Simulation summary

LAK on r2SCAN geometries gives a Zn atom (bonded to 5 O; 2.74 Å from the defect) at interstitial H (charge +1; as a hydroxyl; nearest metals Ga at 2.3 Å, Zn at 2.5 Å, Zn at 2.5 Å, In at 2.6 Å and Zn at 2.7 Å) in amorphous InGaZnO₄ (remark: such values missed their lab check; a learned potential made the glass) a quadrupole coupling C_Q of ⁶⁷Zn of -15.3 MHz.